Simulation summary

[HSE06] Sc2RuCo3 (R-3m, rhombohedral): lowest optical-branch frequency at the BZ center (negative for an imaginary mode) = 159.6 cm⁻¹
[PBEsol] InGa3PSb3 (Amm2): lowest optical-branch frequency at the BZ center (negative for an imaginary mode) = 24.86 cm⁻¹, directionally averaged lattice thermal conductivity κ_L at 300 K = 6.238 W/(m·K), average lattice thermal conductivity of the isotopically pure crystal at 300 K = 6.292 W/(m·K)
[r²SCAN] Rb2H2Te (C2/c, monoclinic), ε_biax = -0.8% in the (100) plane: lowest optical-branch frequency at the BZ center (negative for an imaginary mode) = -57.82 cm⁻¹, one-third of the trace of the high-frequency dielectric tensor = 3.266, orientationally averaged refractive index in the long-wavelength limit = 1.807
[HSEsol] Ta3Mo2 (I4/mmm): lowest optical-branch frequency at the BZ center (negative for an imaginary mode) = 43.12 cm⁻¹
[PBEsol] Y3Au2In (P4/mmm, tetragonal), ε_biax = -1% in the (100) plane: lowest optical-branch frequency at the BZ center (negative for an imaginary mode) = 47.47 cm⁻¹
[r²SCAN] PbSnSe2 (P4/mmm, tetragonal), ε_biax = +1.6% in the (001) plane, all other strains zero: lowest optical-branch frequency at the BZ center (negative for an imaginary mode) = -80.69 cm⁻¹
[PBEsol] Rb2CsKAg4Se4 (C2/m, monoclinic), in the Rb2CsKAg4Te4 lattice: lowest optical-branch frequency at the BZ center (negative for an imaginary mode) = 29.26 cm⁻¹
[PBEsol] Sc2HfCu (P4/mmm, tetragonal), [001] axis strained uniaxially by -1%: lowest optical-branch frequency at the BZ center (negative for an imaginary mode) = 106.2 cm⁻¹